{"compound": "β-tridymite SiO2", "space_group": "P63/mmc", "method": "HSE06@PBE", "calculated bandgap [eV]": 7.19, "experiment": "SiO2 (amorphous): band gap 8.9 eV (approximate)"}
{"compound": "Mo3WSe2Te6", "space_group": "P3m1", "system": "-1.5% uniaxial strain along [0001]", "method": "HSE06@PBE", "calculated bandgap [eV]": 0.67}
{"compound": "15R-silicon carbide", "system": "+2.4% biaxial strain in the (0001) plane", "method": "GFN1-xTB (tight binding)", "calculated bandgap [eV]": 2.26, "experiment": "unstrained SiC (15R, R3m): band gap 2.9 eV (300 K)"}
{"compound": "NbW7", "space_group": "P-4m2", "method": "PW91", "calculated bandgap [eV]": 0.00}
{"compound": "Zr5S2Se8", "space_group": "P-3m1", "method": "PBE+D3(BJ)", "remark": "doubtful: the gap is so narrow that the bands may be crossed or inverted", "calculated bandgap [eV]": 0.13}
{"compound": "GeSSe", "system": "nanosheet", "method": "LDA", "remark": "doubtful: the gap is so narrow that the bands may be crossed or inverted", "calculated bandgap [eV]": 0.03}
{"compound": "lanthanum copper oxyselenide", "space_group": "P4/nmm", "system": "+3% biaxial strain in the (001) plane, other dimensions held", "method": "HSE03", "calculated bandgap [eV]": 2.44, "experiment": "unstrained LaCuOSe (ZrCuSiAs type, P4/nmm): band gap 2.8 eV"}
{"compound": "calcium titanate", "space_group": "P4mm", "system": "on the lattice of SrTiO3", "method": "GW (G0W0@PBE)", "calculated bandgap [eV]": 3.70, "experiment": "unstrained CaTiO3 (orthorhombic perovskite, Pnma): band gap 3.46 eV"}
{"compound": "germanium telluride", "space_group": "P63/mmc", "method": "optB88-vdW", "calculated bandgap [eV]": 0.00, "experiment": "GeTe (R3m): optical gap 0.5 eV"}
{"compound": "ScAlN2", "space_group": "P4/mmm", "method": "HSEsol", "calculated bandgap [eV]": 1.78}
{"compound": "TiHfS4", "space_group": "P2/m", "system": "+0.75% shear strain between [010] and [001]", "method": "HSE06", "calculated bandgap [eV]": 0.79}
{"compound": "Sn3SiO8", "space_group": "C2/m", "method": "optB88-vdW", "calculated bandgap [eV]": 1.46}